{"formula": "I-adsorbed Si(100) (θ = 10.2 I/nm², clean starting surface: p(2×2), buckled dimers)", "case": "1.18 nm² cell", "xc": "r2SCAN+rVV10", "remark": "a rebuilt layer, which a real surface needn't reach; from a provisional projection", "initial mean ICOHP of intact Si–Si backbonds, surface Si later bonded to 1 added I [eV]": -5.75, "back-bond strength as mean ICOHP after modification, intact Si–Si bonds of surface Si bonded to 1 added I [eV]": -5.28}
{"formula": "reconstructed C54 TiSi₂(001) slab with 7.7 F per nm² adsorbed", "case": "1.57 nm² cell", "xc": "r2SCAN+rVV10", "remark": "a rebuilt layer, which a real surface needn't reach; from a provisional projection", "initial mean ICOHP of intact Si–Si backbonds, surface Si later bonded to 3 added F [eV]": -4.99, "back-bond strength as mean ICOHP after modification, intact Si–Si bonds of surface Si bonded to 3 added F [eV]": -6.29}